YCo2B2 (space group I4/mmm)
functional: r²SCAN
root-mean-square band velocity at EF: 5.34 10⁵ m/s
a-axis plasma frequency: 3.90 eV
intraband plasma frequency for b-axis polarisation: 3.90 eV
c-axis plasma frequency: 5.07 eV